At the r2SCAN level, Sc2V2SnGe in I4mm shows a largest atomic magnetic moment of 2.01 Bohr magnetons, a magnetization of 0.00 T, an abs((N_↑ − N_↓)/(N_↑ + N_↓)) at EF of 0.00 % and an energy change from FM to the most stable non-FM ordering of -243 meV per magnetic atom.
At the r²SCANh level, HfMnO3 in R-3, rhombohedral shows a largest atomic magnetic moment of 4.22 Bohr magnetons, a magnetization of 0.00 T and an energy change from FM to the most stable non-FM ordering of -13 meV per magnetic atom.